First-principles data

We ran DFT-HSE06 on SrGeI4 (C2/m, #12) and found that its calculated direct gap E_g^dir is 3.22 eV, its calculated band gap with SOC is 2.84 eV and its calculated SOC-corrected minimum direct gap is 3.06 eV.